Calculated properties

* In$_{4}$Cs$_{2}$O$_{7}$ [P-31m]: r2SCAN+rVV10 G-modulus 43 GPa, Young's modulus 115 GPa
* AlYSe$_{3}$ [Pnma]: r2SCAN G-modulus 28 GPa, Young's modulus 72 GPa
* scandium sesquisulfide [R-3]: r2SCAN+rVV10 G-modulus 31 GPa, Young's modulus 82 GPa
* Sc$_{4}$Ge$_{3}$ [I-43d]: r2SCAN G-modulus 55 GPa, Young's modulus 137 GPa
* Rb$_{2}$SeCl$_{6}$ [Fm-3m]: r2SCAN G-modulus 9 GPa, Young's modulus 21 GPa
* Ni$_{3}$Fe$_{7}$ [C2/m]: r2SCAN G-modulus 69 GPa, Young's modulus 185 GPa
* AgZn2AlS4 [I-4]: r2SCAN G-modulus 28 GPa, Young's modulus 75 GPa
* Ta$_{3}$GdO$_{9}$ [P2$_{1}$/m]: r2SCAN G-modulus 93 GPa, Young's modulus 230 GPa